{"formula": "PbSn4GeSe6", "sg": "C2/m", "xc": "r²SCAN", "mean distance from the Se site to its 6 nearest neighbours [Å]": 2.997}
{"formula": "CdMn5Se6", "sg": "C2/m", "xc": "GGA-PBE", "remark": "not the ground state", "mean distance from the Se site to its 6 nearest neighbours [Å]": 2.731}